{"formula": "aqueous cleavage of the Si-O bond of SiH(CH3)2-OSiH3 (a cluster model of a silylated oxide or low-k film) by acid hydrolysis with H3O⁺", "case": "extra explicit waters: 3, etchant: 1 M, mechanism: associative", "xc": "ωB97M-V/C-PCM//B3LYP-D4", "remark": "this method missed its lab check; probably too high, as the hydronium must stay beside the bond", "maximum Gibbs energy rise from the reactants or any minimum to a later transition state at 25 °C [kJ mol⁻¹]": 81.3, "log₁₀(k_TST/s⁻¹) per bond (25 °C, [etchant] = 1 M)": -1.5}
{"formula": "amorphous 1:3:2 indium-gallium-zinc oxide", "case": "Ga atom (bonded to 4 O; 1.90 Å from the defect) at an O vacancy (charge +2; the missing O was bonded to 2 Ga and 1 Zn; nearest metals Ga at 1.9 Å, Zn at 2.6 Å, Ga at 2.6 Å, Ga at 3.3 Å and Zn at 3.4 Å)", "xc": "r2SCAN", "remark": "such values missed their lab check; a learned potential made the glass", "⁷¹Ga quadrupole coupling C_Q (eQV_zz/h) [MHz]": 17.5, "quadrupolar asymmetry parameter ηQ": 0.84}
{"formula": "HCHO* dissociation to CH2* + O* on PF3/Rh(111) with 3.0 PF3 species/nm²", "case": "slab cell with a surface area of 1.01 nm²", "xc": "rev-vdW-DF2", "transition-state C–O bond length for the bond being broken [Å]": 2.10, "abs(ν_imag) at the TS, rigid slab [1/cm]": 407, "total net Bader charge of the adsorbed species in the TS geometry [e]": -0.66, "ΔE_ZPE‡ for the forward reaction [eV]": -0.08}
{"formula": "polar orthorhombic (Pca21) HfO2 with Ho on 12.5% of the cation sites and compensating vacancies on 3.12% of the O sites", "case": "stress-free, one quasi-random Hf28Ho4O62 cell", "xc": "LDA", "remark": "not checked against measurements", "⟨ε∞⟩": 5.01}
{"formula": "H-covered Si(111) with one adatom bound to each topmost Si", "case": "etch step (*Si)3Si(OCH3) + HF(g) → (*Si)2SiF(OCH3) + *SiH (HF breaking the Si-Si back bond), A_cell = 1.15 nm²", "xc": "HSE06-D3(BJ)//r2SCAN+rVV10", "remark": "r2SCAN+rVV10 missed its lab check on barriers", "activation barrier relative to the adsorbed reactants [eV]": 2.15, "E(TS) − E(separated reactants) [eV]": 1.72, "reverse barrier [eV]": 2.07}
{"formula": "non-crystalline In-Ga oxide of metal composition In:Ga = 3:1", "case": "O atom (neighbours Ga at 1.97 Å (which has 5 O), Ga at 2.05 Å (6 O), In at 2.33 Å (6 O), In at 2.33 Å (6 O)), quenched structure 6, no defects, broadening of 1 eV, energy axis shifted so the ZnO peak matches experiment", "xc": "r2SCAN with half a core hole", "remark": "not checked against measurements; a learned potential made the glass", "oxygen K-edge photoabsorption cross section at peak 1 of 2 [Mb]": 1.01, "σ_abs at O K-edge peak 2 of 2 [Mb]": 0.99}
{"formula": "amorphous In-Ga-Zn oxide (In:Ga:Zn = 1:4:1)", "case": "In atom (bonded to 5 O; 3.96 Å from the defect) at an O vacancy holding one H (charge -1; as H on metal; the missing O was bonded to 1 In and 2 Ga; nearest metals In at 1.8 Å, Ga at 1.8 Å, Ga at 2.4 Å, Ga at 3.2 Å and Ga at 3.3 Å)", "xc": "r2SCAN", "remark": "such values missed their lab check, which had only other elements; a learned potential made the glass; metals trap two of the electrons, and in HSE06 such forms are almost never as stable as charge +1", "C_Q(¹¹⁵In) [MHz]": -147, "quadrupolar asymmetry parameter ηQ": 0.67}
{"formula": "freestanding anatase (I41/amd) TiO2 (101) slab with 6 cation layers", "case": "2×1 cell, bare, La–F codoped (1 La for Ti, 1 F for O) per 39 Å² cell, dopants in the second cation layer", "xc": "r2SCAN on r2SCAN+rVV10 geometries", "remark": "the same calculation in r2SCAN+rVV10 missed its lab check", "segregation energy E_seg relative to the centre of the film (negative if favourable) [eV per La]": -0.224}
{"formula": "clean aluminum (111) surface", "case": "ordered monolayer of the phosphonic acid C4H11O3P (R-PO(OH)2 → RPO3H* + ½ H2, R = butyl), areal density 4.15 nm⁻², 2-molecule supercell", "xc": "rev-vdW-DF2", "remark": "not checked against measurements", "work function of the bare surface [eV]": 4.23}
{"formula": "bare, unpassivated (10-10) AlN", "case": "O atom (bonded to C; one of 2 alike) of intact adsorbed Mo(CO)6, adsorbate coverage of 1.08 per nm²", "xc": "HSE06 ΔSCF on r2SCAN+rVV10 geometries", "remark": "not checked against measurements; a bond of the surface opens", "ΔEB(O 1s) vs. O bonded to C in gas-phase molybdenum hexacarbonyl [eV]": -2.62}
{"formula": "α-quartz SiO2", "sg": "P3221", "case": "N on O's site next to S on O's site, charge 0, spin 1/2, about C1 symmetry, nucleus: Si with 3 O at 1.60 to 1.61 Å and 1 S at 2.09 Å, 4.33 Å from the atom with the most spin", "xc": "PBEsol on HSE06 geometries", "remark": "the isotropic part lacks core polarization", "A_iso(²⁹Si) [MHz]": -1.87, "anisotropic HF interaction constant b for ²⁹Si (defined by A∥ = a + 2b) [MHz]": -1.31}
{"formula": "interstitial C near the SiO2 interfaces with the +c and −c polar faces of 4H-SiC (interface model 3)", "case": "0.6 Å into the amorphous SiO2 from interface 2, the C face, (000-1), of 4H-SiC against SiO2, bonded to 1 C + 1 O at charge +2, bonded to 1 C + 1 H + 2 Si at charge -2", "xc": "TASK", "remark": "one site in one model; includes a wider rearrangement of the stack; the defect moves or rebonds away from this site; the same calculation in HSE06 missed its lab check", "effective correlation energy U_eff at charge state -1 [eV]": 1.48}